DFT results

amorphous Al2O3 with a surface fluorine density of 7.2 nm⁻², surface Al atom (bonded to F and 4 O, and to O of the adsorbate; 1.8 Å below the adsorbate-free surface's top heavy atom) beside intact adsorbed MeOH, at a coverage of 0.90/nm²
functional: PBEsol ΔSCF on r2SCAN+rVV10 geometries
remark: its lab check passed, but had no case like this; one small patch, and a learned potential made the glass; the surface is metastable, as it has a lower form; its calibration, in a metal, may not carry over
core-level Al 2p3/2 binding energy (from the vacuum level of the adsorbate-free surface, calibrated to one measured line): 81.60 eV